First-principles data

With DFT-r2SCAN, we obtain for LaAgGa (Imm2) an interband ε2 (0.5 eV) of 39, an interband ε2 (0.75 eV) of 39, an interband ε2 (1 eV) of 36, an interband ε2 (1.25 eV) of 31, an interband ε2 (1.5 eV) of 28 and an interband ε2 (2 eV) of 21.

With DFT-r2SCAN, we obtain for Ba₂Zn₄Ge₃Bi (P4̄m2) an interband ε2 (3 eV) of 18 and an interband ε2 (5 eV) of 6.4.

With DFT-r2SCAN, we obtain for TaNbGaC (P3̄m1) an interband ε2 (3 eV) of 19 and an interband ε2 (5 eV) of 11.

Calculations on Ti₄Ni₄Si₇ (I4/mmm) with DFT-r2SCAN yield an interband ε2 (3 eV) of 12 and an interband ε2 (5 eV) of 13.